Computed values

With r²SCAN, we obtain for Cr2H6In3O14Rb (R-3m, #166) a band-gap shift per unit pressure of -38.5 meV/GPa, a computed dE_g/d ln V of 1.35 eV, a computed aV (lowest direct gap) of 1.36 eV and an inverse volume compressibility of 35.1 GPa.